Calculated properties

Within SCAN+rVV10, MgCdZn₅O₇ (R3m, rhombohedral) is found to have a conduction-band effective mass of 0.19 mₑ.
TlIn₄Br₅ (Immm, orthorhombic) was studied in PBEsol (remark: doubtful), where its conduction-band effective mass equals 0.24 mₑ.
Pb₄SSe₂Te (P4̄m2, tetragonal) was studied in HISS+SOC (remark: doubtful), where its conduction-band effective mass equals 0.56 mₑ.
Li₂LuBiTe₄ (P2/m, monoclinic) was studied in BEEF-vdW (remark: doubtful), where its conduction-band effective mass equals 0.24 mₑ.
Within r²SCAN+D4, LaBiAl₂O₆ (R3, rhombohedral) (remark: doubtful) is found to have a conduction-band effective mass of 0.41 mₑ.
Hf₂SnSiO₈ (I4̄m2, tetragonal) was studied in r²SCAN, where its conduction-band effective mass equals 0.58 mₑ.
SbNTe (P2₁/c, monoclinic) was studied in HLE17, where its conduction-band effective mass equals 0.82 mₑ.
Within PBEsol, LuInN2 (I41/amd) is found to have a conduction-band effective mass of 0.14 mₑ.
TiSi₂C₃ (P3m1, trigonal) was studied in rev-vdW-DF2+SOC (remark: doubtful), where its conduction-band effective mass equals 0.83 mₑ.
Within PBEsol, CdZn2STe2 (I-4m2) is found to have a conduction-band effective mass of 0.08 mₑ.
Sc₂NbVO₇ (Cm, monoclinic) was studied in r²SCAN (remark: doubtful), where its conduction-band effective mass equals 1.29 mₑ.
In₃AlGa₂Sb₆ (P31m, trigonal) was studied in HSE06, where its conduction-band effective mass equals 0.04 mₑ.
Within LAK, Cs₂SeI₄ (I4/mmm, tetragonal) is found to have a conduction-band effective mass of 0.51 mₑ.
Within MN15-L, FrOsF₆ (R3̄m, rhombohedral) (remark: doubtful) is found to have a conduction-band effective mass of 5.64 mₑ.
Ag₂HPS₄ (P1, triclinic) was studied in r²SCAN (remark: doubtful), where its conduction-band effective mass equals 0.65 mₑ.
Within PBEsol, Mg₂Pb₂Se₃Te (Cm, monoclinic) (remark: doubtful) is found to have a conduction-band effective mass of 0.18 mₑ.